Computed values

[GFN1-xTB (tight binding)] CGe5 [P-62m], (0001)-plane biaxial strain: +1%: near-Fermi-level density of states (DOS, window half-width ≈ 0.4 eV) = 0.082 states/eV per atom, elastic strain energy = 2.323 meV atom⁻¹, average in-plane stress (tensile positive) = 1.777 GPa
[DFT (PBEsol)] N8Ti7Zr [C2/m], (001)-plane biaxial strain: -1%: near-Fermi-level density of states (DOS, window half-width ≈ 0.4 eV) = 0.393 states/eV per atom, elastic strain energy = 3.505 meV atom⁻¹, average in-plane stress (tensile positive) = -5.716 GPa
[DFT (LDA)] Fe [I4/mmm], uniaxially strained by +2.4% along [001]: near-Fermi-level density of states (DOS, window half-width ≈ 0.4 eV) = 1.610 states/eV per atom, largest normal-mode wavenumber at the simulation cell's Brillouin-zone center = 218.2 cm-1, highest spin magnetic moment among all atomic sites = 0.000 μB [lab value: unstrained Fe (γ (fcc)): ordered moment 0.7 μB (for Fe, precipitates in fcc copper, 1.5-4.6 K, neutron diffraction)]
[DFT (PBE)] Ge2HfSi6Ti3 [P2], P = 3 GPa: near-Fermi-level density of states (DOS, window half-width ≈ 0.4 eV) = 0.355 states/eV per atom
[DFT (PBEsol)] La2Li2Se10Ti3 [I4/mmm], P = 4 GPa: near-Fermi-level density of states (DOS, window half-width ≈ 0.4 eV) = 0.210 states/eV per atom
[PBE+D3(BJ)] ReS8TaW2 [P-6m2]: near-Fermi-level density of states (DOS, window half-width ≈ 0.4 eV) = 0.367 states/eV per atom, spin polarization around the Fermi energy = 13.05 %
[DFT (r2SCAN)] Ag2La2SnZn [Pc]: near-Fermi-level density of states (DOS, window half-width ≈ 0.4 eV) = 0.653 states/eV per atom
[DFT (PBE)] NiPd5Te6 [P-3m1], same cell size and shape as Cr5NiTe6: near-Fermi-level density of states (DOS, window half-width ≈ 0.4 eV) = 0.596 states/eV per atom